First-principles data

rhombohedral Rh3PtNa3O8 (space group R-3m); DFT-r2SCAN; electron effective mass m_n* (density of states): 3.6 m₀; effective density of states for electrons at T = 300 K: 1.7e+20 per cm³; E_CB2 − E_CB1: 0.08 eV; effective mass of holes: 7.4 m₀; valence-band density-of-states effective mass: 16 m₀; N_v at 300 K: 1.7e+21 per cm³
NaGaSiF6 (space group P312); DFT-r2SCAN; electron effective mass m_n* (density of states): 2.4 m₀; effective density of states for electrons at T = 300 K: 9.4e+19 per cm³; E_CB2 − E_CB1: 0.71 eV; effective mass of holes: 1.9 m₀; valence-band density-of-states effective mass: 2.9 m₀; N_v at 300 K: 1.2e+20 per cm³